Simulation summary

According to LAK on r2SCAN geometries, an O atom (bonded to 2 In and 1 Ga; 2.87 Å from the defect) at an O vacancy holding two H (charge +2; as one H on metal and a hydroxyl; the missing O was bonded to 2 In and 1 Ga; nearest metals Ga at 1.8 Å, In at 2.1 Å, In at 3.0 Å, Ga at 3.7 Å and Ga at 3.7 Å) in amorphous InGaZnO4 (remark: such values missed their lab check; a learned potential made the glass) has a ¹⁷O quadrupole coupling C_Q (eQV_zz/h) of 3.66 MHz.